DFT results

ωB97X-D3(BJ) predicts that the metathesis reaction RuHF₄ + SiH₄ → RuH₂F₃ + SiH₃F in the gas phase (remark: a species has a lower, rearranged form; a species is a high-lying doublet, not what would really form) has a length of the new ruthenium–hydrogen bond in the first reaction product of 1.53 Å, a Mayer bond order (MBO) of the newly formed Ru–H bond in the first product of 0.94 and a Hirshfeld partial charge on the Ru atom of the first product of 0.71 e.